formula	case	theory	remark	direct multiphonon capture cross-section at 300 K (hole capture at charge -2) [cm²]
4H-SiC	titanium–magnesium defect pair (TiSi–MgSi), both defects at cubic (k) sites of the Si sublattice, net magnetic moment 1 μB when the charge is -1 and 0 μB when it is -2	HISS + one-dimensional multiphonon theory with HSE06 coupling	from an extrapolated curve; other routes probably dominate; such values missed their lab check badly, and real capture can be far faster	4.4e-16